SnCoTeO$_{6}$ [P$\bar{3}$1c], calculated at 600 K / r2SCAN+U / median mean free path of heat-carrying phonons: 18 nm / median phonon group velocity (heat-carrying modes): 3.0 km/s / median relaxation time τ of the heat carriers: 4.9 ps
IrY$_{3}$O$_{6}$ [R$\bar{3}$], calculated at 600 K / r2SCAN / median mean free path of heat-carrying phonons: 29 nm / median phonon group velocity (heat-carrying modes): 2.9 km/s / median relaxation time τ of the heat carriers: 9.2 ps
ilmenite-type MgGeO$_{3}$ [R$\bar{3}$], calculated at 300 K / r2SCAN / median mean free path of heat-carrying phonons: 68 nm / median phonon group velocity (heat-carrying modes): 4.5 km/s / median relaxation time τ of the heat carriers: 13 ps
BeHoKF$_{6}$ [P2$_{1}$/m], calculated at 300 K / r2SCAN / median mean free path of heat-carrying phonons: 4.6 nm / median phonon group velocity (heat-carrying modes): 2.2 km/s / median relaxation time τ of the heat carriers: 1.7 ps
PtSr$_{2}$SbO$_{6}$ [C2/m], calculated at 600 K / r2SCAN / median mean free path of heat-carrying phonons: 13 nm / median phonon group velocity (heat-carrying modes): 2.9 km/s / median relaxation time τ of the heat carriers: 4.4 ps
ordered BeSe$_{0.5}$S$_{0.5}$ [I$\bar{4}$2d], calculated at 300 K / r2SCAN / median mean free path of heat-carrying phonons: 310 nm / median phonon group velocity (heat-carrying modes): 3.8 km/s / median relaxation time τ of the heat carriers: 82 ps
BeNa$_{2}$Se$_{2}$ [Ibam], calculated at 300 K / r2SCAN / median mean free path of heat-carrying phonons: 15 nm / median phonon group velocity (heat-carrying modes): 2.2 km/s / median relaxation time τ of the heat carriers: 6.1 ps
GaAgGeSe$_{4}$ [I$\bar{4}$], calculated at 300 K / r2SCAN+rVV10 / median mean free path of heat-carrying phonons: 63 nm / median phonon group velocity (heat-carrying modes): 1.7 km/s / median relaxation time τ of the heat carriers: 32 ps